Simulation summary

Task: estimate the PBEsol on HSE06 geometries result for N_O–V_Zn in wurtzite ZnO (charge 0, spin 1/2, about C1 symmetry, nucleus: Zn with 3 O at 1.96 to 2.02 Å and 1 N at 1.99 Å, 1.99 Å from the atom with the most spin) (remark: this charge is never the stable one; the sign means little, as η is near 1).
Answer: ⁶⁷Zn electric quadrupole coupling e²qQ/h -16.1 MHz